Simulation summary

| Crystal | Space group | Case | Functional | Remark | Result |
|---|---|---|---|---|---|
| a free-standing (101) film of 8 cation layers cut from tetragonal (P42/nmc) ZrO2 | - | indexed on a 3.6 × 3.6 × 5.2 Å cell, bare | LDA on r2SCAN+rVV10 geometries | not checked against measurements | surface formation energy (mean of both faces) 1.4 J m-2; E<sub>rel</sub> (reference: bulk monoclinic P21/c) 305.1 meV per cation; ΔE<sub>bulk</sub> of the parent phase relative to the m-phase (P21/c) 54.7 meV per cation; abs(E<sub>vac</sub>(top face) − E<sub>vac</sub>(bottom face)) 0.00 eV |
| 4H-SiC | P63mc | F on C's site next to Ge on Si's site, 4H polytype, charge +3, Cs symmetry, atom: the defect's F, with 3 Si as neighbours | r2SCAN | - | single-atom spring constant k<sub>max</sub> along the stiffest direction with all other atoms clamped 5.45 eV/Å²; intermediate principal value of the onsite force-constant tensor Φ<sub>ii</sub> (all other atoms clamped) 4.06 eV/Å²; on-site force constant along the softest direction (all other atoms fixed) 2.89 eV/Å² |
| an isolated pair of neutral Cr and Ta atoms | - | lowest electronic state found, classical scattering by the repulsive part of the potential, Cr striking Ta at rest, by laboratory energy | scalar-relativistic r2SCAN | not checked against measurements | elastic stopping cross section at 129 eV 169 eV Å²; elastic stopping cross section at 386 eV 339 eV Å²; elastic stopping cross section at 1287 eV 665 eV Å²; elastic stopping cross section at 3862 eV 1090 eV Å² |
| gas-phase reaction SiCl(CH3)3 + B(OH)(OSiH3)2 → Si(CH3)3(OB(OSiH3)2) + HCl | - | second reactant: a molecular model of boron's hydroxyl; surface modeled: silica | ωB97X-D3(BJ) | - | S(products) − S(reactants) at 298 K and 1 bar -27.1 J/(mol K); ZPE correction to ΔH<sub>rxn</sub> -11.4 kJ mol⁻¹ |
| Al<sub>3</sub>Pd<sub>2</sub> | P-3m1 | 0.2 at.% Pd-rich | r2SCAN + transition-state theory with r2SCAN vibrations | this method missed its lab check on diffusion in compounds; a lower path may exist | E<sub>a</sub>(D<sub>f</sub>.u., ∥ c, 300 °C) for net transport of whole formula units, non-tracer 4.11 eV; base-10 logarithm of the formula-unit diffusion coefficient for net, non-tracer transport parallel to c, in cm²/s, at 100 °C -51.9; base-10 logarithm of the formula-unit diffusion coefficient for net, non-tracer transport parallel to c, in cm²/s, at 300 °C -32.6; base-10 logarithm of the formula-unit diffusion coefficient for net, non-tracer transport parallel to c, in cm²/s, at 400 °C -27.2; frequency factor D<sub>0</sub> for net mass transport of complete formula units along [001], not tracer diffusion 4000 cm²/s; activation volume of the effective mass-transport diffusion coefficient of complete formula units, non-tracer, ∥ c 0.53 atomic volumes |
| gaseous SiCl3(OtBu) | - | - | PBE0-D3(BJ) | - | minimum Si-Cl distance from the central atom to a ligand 2.025 Å; upper end of the range of central Si to ligand Cl distances 2.039 Å; r(Si-O) between the central atom and the ligand 1.596 Å; IAO charge on the central Si 1.31 e; net Bader charge on the Si center 3.06 e |
| gallium-doped wurtzite Al<sub>0.67</sub>Sc<sub>0.33</sub>N (8.33% of cation sites) | - | stress-free, single Al<sub>28</sub>Sc<sub>16</sub>Ga<sub>4</sub>N<sub>48</sub> special quasirandom structure, collective polarization reversal through the hexagonal-BN-like intermediate | r2SCAN | not checked against measurements | activation barrier for ferroelectric switching 107.6 meV per formula unit; energy of the switched state referenced to the as-built state, dopants staying on the same sites 2.0 meV per formula unit |
| gaseous SiHEt | - | name: ethylhydridosilicon | ωB97M-V//ωB97X-D3(BJ) | - | Si 3p character of the orbital vacated on vertical ionization 53 %; Si 3s character of the orbital vacated on vertical ionization 22 %; C 2p character of the orbital vacated on vertical ionization 11 %; H 1s character of the orbital vacated on vertical ionization 10 %; RMS radius of the orbital vacated by vertical ionization 1.7 Å |